DFT results

* Ba₅Ge₂Sb (I4/mcm, no. 140): r²SCAN occupied Sb 5s band center relative to the valence band maximum -8.77 eV, occupied Sb 5p band center relative to the valence band maximum -2.02 eV
* Cl₆Tl₂V (I4/mmm, no. 139): r2SCAN+U+rVV10 occupied Cl 3p band center relative to the valence band maximum -2.15 eV
* Sr2NpS4 (Pbam): r2SCAN+rVV10 occupied Np 5f band center relative to the valence band maximum -0.65 eV, occupied S 3p band center relative to the valence band maximum -1.97 eV
* Ba₅P₃ (C2/m, no. 12): r2SCAN+rVV10 occupied Ba 5p band center relative to the valence band maximum -14.45 eV, occupied P 3p band center relative to the valence band maximum -2.24 eV